When the gas-phase ligand exchange Ni(dmap)2 + SiH(CH3)3 → NiH(dmap) + Si(CH3)3(OCH(CH2N(CH3)2)(CH3)) (dmap: 1-dimethylamino-2-propoxide) is calculated with transition-state theory with Eckart tunneling on ωB97M-V//ωB97X-D3(BJ) (remark: not checked against measurements; needs a change of spin, so may be far slower; another path, which needs no crossing of spins, may set the rate), the log10 of the triplet-channel high-pressure limiting rate coefficient in cm³ molecule⁻¹ s⁻¹ at 100 °C is -20.6, the log10 of the triplet-channel high-pressure limiting rate coefficient in cm³ molecule⁻¹ s⁻¹ at 200 °C is -19.4, the log10 of the triplet-channel high-pressure limiting rate coefficient in cm³ molecule⁻¹ s⁻¹ at 300 °C is -18.6 and the log10 of the triplet-channel high-pressure limiting rate coefficient in cm³ molecule⁻¹ s⁻¹ at 400 °C is -18.0.
When the exchange reaction SiH3N(CH3)2(g) + TiCl4(g) → SiH2ClN(CH3)2(g) + TiHCl3(g) is calculated with transition-state theory with Eckart tunneling on PBE0-D3(BJ)//ωB97X-D3(BJ) (remark: not checked against measurements), the log10 k at 100 °C (high-pressure limit, k in cm³ molecule⁻¹ s⁻¹) is -22.2, the log10 k at 200 °C (high-pressure limit, k in cm³ molecule⁻¹ s⁻¹) is -20.9, the log10 k at 300 °C (high-pressure limit, k in cm³ molecule⁻¹ s⁻¹) is -20.1 and the log10 k at 400 °C (high-pressure limit, k in cm³ molecule⁻¹ s⁻¹) is -19.4.